DFT results

formula; case; method; remark; result
a-InGaZnO4 obtained at a quenching rate of 270 K ps⁻¹; "O atom (neighbours Ga at 1.86 Å (which has 4 O), In at 2.13 Å (4 O), In at 2.14 Å (5 O); 2.62 Å from the defect) at an O vacancy (charge +1; the missing O was bonded to 2 In, 1 Ga and 1 Zn; nearest metals Ga at 1.9 Å, Zn at 2.0 Å, In at 2.2 Å, In at 2.3 Å and In at 3.7 Å)"; HSE06 on r²SCAN geometries; "a learned potential made the glass; it may ionize in a larger cell; this form is never the stable one in HSE06"; "spin-up minus spin-down s-electron count in the atomic PAW sphere 0.016 electrons; spin-up minus spin-down p occupancy of the atom's PAW sphere 0.022 electrons"
amorphous oxide of Ga and Zn in the atomic ratio 1:2; "Zn atom (neighbours O at 1.96, 1.98, 1.99 and 2.20 Å; nearest metal Zn at 2.87 Å; 1.9 Å from the defect) at an O vacancy (charge +1; the missing O was bonded to 1 Ga and 2 Zn; nearest metals Ga at 1.7 Å, Zn at 1.9 Å, Zn at 2.3 Å, Ga at 3.0 Å and Ga at 3.5 Å)"; LAK on r²SCAN geometries; "a learned potential made the glass; this form is never the stable one in HSE06"; "spin-up minus spin-down s-electron count in the atomic PAW sphere 0.019 electrons; spin-up minus spin-down p occupancy of the atom's PAW sphere 0.026 electrons; d contribution to the atomic spin moment inside the PAW sphere 0.013 electrons"